crystal  symmetry  system  theory  result
WGeSi  Cmcm  +1.6% uniaxial strain along [100]  SCAN  energy relative to the unstrained cell 4.604 meV/atom; uniaxial stress, positive in tension 6.537 GPa
Ti3Pb  P63/mmc  +3.6% biaxial strain in the (0001) plane, other dimensions held  EAM (force field)  energy relative to the unstrained cell 23.62 meV/atom; mean in-plane stress, positive in tension 4.058 GPa
Li2SrNb2O7  I4/mmm  +3% biaxial strain in the (001) plane  GGA-PBEsol  energy relative to the unstrained cell 20.58 meV/atom; mean in-plane stress, positive in tension 9.345 GPa
Ti2CO2  No. 119  (110) plane strained biaxially by +2.4%  PET-OMat-S+D3(BJ) (machine-learned potential)  energy relative to the unstrained cell 4.922 meV/atom; mean in-plane stress, positive in tension 2.579 GPa